{"formula": "the gas-phase dissociative electron attachment e⁻ + Cu(acac)(OH2) → Cu(OH2)⁻ (as loosely held pieces) + acac", "case": "acac: acetylacetonato", "xc": "ωB97M-V//ωB97X-D3(BJ)", "remark": "not checked against measurements", "thermochemical reaction threshold ΔE(0 K) [eV]": 2.57}
{"formula": "dissociative electron ionisation of isolated CH3CF2CH3 (products: CH3CF2, CH3⁺, 2 e⁻)", "case": "parent molecule: 2,2-difluoropropane", "xc": "B2GP-PLYP-D3(BJ)//ωB97X-D3(BJ)", "remark": "this method's mean absolute error is over its lab check's limit", "thermochemical reaction threshold ΔE(0 K) [eV]": 13.73}